{"compound": "1,2,4-triazole adsorbed on diamond(100)-(2×1), with one H on each dimer atom", "system": "undissociated, 0.99 molecules/nm²", "method": "r2SCAN+rVV10", "minimum nonbonded N(ads)···H(surf) distance [Å]": 2.65, "largest C-N bond length change upon adsorption [Å]": 0.001, "largest C-H bond length change upon adsorption [Å]": 0.001, "largest N-H bond length change upon adsorption [Å]": 0.001}
{"compound": "OH/NH-terminated β-Si₃N₄(0001) (6.0 OH/nm², 6.0 NH/nm²)", "system": "etch step (*N)2SiF2 + H2O(g) → (*N)SiF2(OH) + *NH (H2O breaking the Si-N back bond; once the site has reacted with 1 HF; the site also has a dative bond to *NH2), 1.50 nm² slab model", "method": "r2SCAN+rVV10", "remark": "one edge is a state of the slab's back; the surface is metastable, as it has a lower form", "calculated band gap of the thin slab before the reaction step, including surface states [eV]": 4.59, "calculated energy gap Eg of the thin slab with its surface states after reaction, before product desorption [eV]": 4.60}
{"compound": "reaction Ir(hfac)(CO)2* + H* → Ir(CO)2* + Hhfac* on Ir(111)", "system": "Hhfac: hexafluoroacetylacetone (enol), hfac: hexafluoroacetylacetonate", "method": "harmonic transition-state theory on RPBE//rev-vdW-DF2", "remark": "the saddle is only one stage's, and another may be higher; DFT didn't follow the whole path", "log10 of the site-normalized forward rate constant in s⁻¹ at unit coverages, 200 °C": 1.4, "log10 of the site-normalized forward rate constant in s⁻¹ at unit coverages, 300 °C": 3.4, "log10 of the site-normalized forward rate constant in s⁻¹ at unit coverages, 400 °C": 4.8, "log10 of the reverse rate constant in s⁻¹ at 300 °C, per site at unit coverages": 2.3}
{"compound": "isolated neutral Y–Pb atom pair", "system": "lowest-energy state found, classical scattering from the repulsive branch, as a function of c.m. collision energy", "method": "scalar-relativistic CCSD(T)", "remark": "not checked against measurements", "momentum-transfer cross section at 100 eV [Å²]": 5.83, "momentum-transfer cross section at 300 eV [Å²]": 3.65, "momentum-transfer cross section at 1000 eV [Å²]": 2.07, "momentum-transfer cross section at 3000 eV [Å²]": 1.13}
{"compound": "amorphous InGaZnO_x (In/Ga/Zn molar ratio 3/1/1)", "system": "O atom (bonded to 3 In; 2.44 Å from the defect) at an O vacancy (charge 0; the missing O was bonded to 3 In; nearest metals In at 1.7 Å, In at 2.0 Å, In at 2.6 Å, Zn at 3.3 Å and In at 3.6 Å)", "method": "HSE06 on r2SCAN geometries", "remark": "such values missed their lab check; a learned potential made the glass", "C_Q (e²qQ/h) of ¹⁷O [MHz]": 5.36}
{"compound": "reaction Ru(CH₃)Cl₃* + H* → RuCl₃* + CH₄* on Al-terminated RuAl(100)", "method": "harmonic transition-state theory on RPBE//rev-vdW-DF2", "log10 of the site-normalized forward rate constant in s⁻¹ at unit coverages, 200 °C": 5.7, "log10 of the site-normalized forward rate constant in s⁻¹ at unit coverages, 300 °C": 7.1, "log10 of the site-normalized forward rate constant in s⁻¹ at unit coverages, 400 °C": 8.1}
{"compound": "gaseous SiMe3(CH2tBu)", "system": "name: trimethyl(neopentyl)silane", "method": "ωB97M-V//ωB97X-D3(BJ)", "C 2p AO contribution to the ionized MO (vertical ionization) [%]": 71, "Si 3p AO contribution to the ionized MO (vertical ionization) [%]": 14, "H 1s AO contribution to the ionized MO (vertical ionization) [%]": 11, "r_rms (ionized orbital, vertical ionization) [Å]": 2.1}
{"compound": "reaction NbI₂* + H* → NbI* + HI* on Si-terminated NbSi₂(10-12)", "method": "optB88-vdW//rev-vdW-DF2", "remark": "the same calculation in rev-vdW-DF2 missed its lab check; the surface itself rearranges; a lower path, on which other bonds change too, may exist", "activation barrier with respect to the separately adsorbed reactants [eV]": 2.36}
{"compound": "CH₂CHC adsorbed on the (111) facet of NiSi₂ with Si as the terminating layer", "method": "rev-vdW-DF2", "remark": "this method missed its lab check", "E_f (vs. CH₄(g), H₂(g)) [eV]": 3.65}
{"compound": "hydroxylated monoclinic HfO₂ (-111) facet with 2.3 terminal OH and 2.3 μ-OH groups per nm²", "system": "C atom (in C8H25N4Sn; bonded to 3 H and N; one of 8 alike) of reacted Sn(NMe2)4 (turned into C8H25N4Sn (with H from the slab, on Hf and O)), surface coverage 0.76 nm⁻²", "method": "r2SCAN ΔSCF on r2SCAN+rVV10 geometries", "remark": "its lab check passed, but had no case like this; other products may be lower", "C 1s core ionization energy (relative to the vacuum level of the surface with no adsorbate, calibrated using one experimental peak) [eV]": 290.56}
{"compound": "gas-phase dissociative ionization e⁻ + Zr(MeCp)2Me → Zr(MeCp)2⁺ + CH3 + 2 e⁻", "method": "r2SCAN-D4//ωB97X-D3(BJ)", "remark": "not checked against measurements", "0 K thermochemical limit for the reaction [eV]": 7.86}
{"compound": "Ru(0001), with a full layer of H in fcc hollows", "system": "I atom (in I3Si; bonded to Si; one of 3 alike) of reacted SiI4 (split into I3Si (on Ru) and I (on Ru)), coverage 0.99 per nm²", "method": "RPBE ΔSCF on r2SCAN+rVV10 geometries", "remark": "its lab check passed, but had no case like this; other products may be lower", "I 3d5/2 core-electron binding energy (CEBE) from EF on a scale anchored to one measured line [eV]": 619.26}